Within r2SCAN, rhombohedral Bi2InScO6 in No. 146 is found to have a harmonic mean of the directional hole effective masses of 3.227 m₀.
Within PBEsol, cubic scandium phosphide in No. 216 is found to have a ⟨ε∞⟩ of 8.450, an orientationally averaged refractive index in the long-wavelength limit of 2.907 and a birefringence (ne − no) of 0.000.
ZrAlB4 in Pmmm was studied in PBE, where its formation enthalpy equals -0.45 eV per atom.
Within PBE+D3(BJ), monoclinic palladium(II) bromide in No. 15 (+2.4% shear deformation between [001] and [010]) (remark: doubtful) is found to have a ⟨ε∞⟩ of 7.063 and an orientationally averaged refractive index in the long-wavelength limit of 2.658.
rhombohedral SnCuMgGeO6 in No. 146 was studied in PBEsol, where its formation enthalpy equals -1.70 eV per atom.
Within RPBE, tetragonal InYN2 in No. 123 is found to have a GH of 95.98 GPa, a polycrystalline Young's modulus (Hill) of 234.8 GPa, a second-order elastic constant C11 of 280.9 GPa, a second-order elastic constant C12 of 55.23 GPa, a second-order elastic constant C13 of 87.55 GPa and a second-order elastic constant C33 of 249.5 GPa.
Within rev-vdW-DF2, orthorhombic Ga2NCl in No. 31 is found to have a unit cell dimension a of 3.102 angstrom, a cell length b of 10.40 angstrom, a lattice parameter c of 4.411 angstrom, a ρ of 4.408 g/cc and an average nearest-neighbor distance of 2.177 angstrom.
Within r²SCAN+rVV10, orthorhombic GaBNSb in No. 25 is found to have a D(E) averaged from about 0.2 eV below to about 0.2 eV above EF of 0.157 states/eV per atom and an average Fermi velocity of 9.271 10⁵ m/s.
Within TPSS, tetragonal TiRuSr2O6 in No. 123 (+1.6% (001) biaxial strain) (remark: doubtful) is found to have a largest local spin magnetic moment μ_spin of 0.536 Bohr magnetons.
orthorhombic Mn2Mg3O7 in No. 36 was studied in PBE+U, where its largest local spin magnetic moment μ_spin equals 3.140 Bohr magnetons.
Within RPBE, rhombohedral Hf5CN4 in No. 166 is found to have a calculated bandgap energy of 0.00 eV.
Within SCAN, orthorhombic W2GeSi3 in No. 39 is found to have a D(E) averaged from about 0.4 eV below to about 0.4 eV above EF of 0.111 states/eV per atom.
Mg4PI5 in P-62m was studied in PET-OMAD-S (machine-learned potential), where its bulk elastic modulus equals 24 GPa.
Within PBEsol, HfZrO4 in Cmmm (-1.5% biaxial strain in the (001) plane) (remark: without LO-TO splitting) is found to have a highest phonon wavenumber at q = 0 (without LO–TO splitting) of 811 cm^-1.
rhombohedral Co2KO3 in No. 166 was studied in PBE+U, where its net magnetic moment μ equals 0.33 Bohr magnetons per atom.
Within PBE, monoclinic WHfO5 in No. 6 (under uniaxial strain of +2.25% in the [100] direction) is found to have an atomic volume of 14.2 Å³ per atom.